Simulation summary

Ga3AlN4 (space group Cm) (Cm order with 29% unlike pairs) was studied in GFN1-xTB (tight binding), where its energy relative to the Cm order with 33% unlike pairs equals 3.369 meV/atom.

CdHgZn3Te5 (space group Cm) (Cm-type order, 67% pairs of dissimilar atoms) was studied in GGA-PBEsol, where its energy relative to the Cm order with 33% unlike pairs equals -0.100 meV/atom.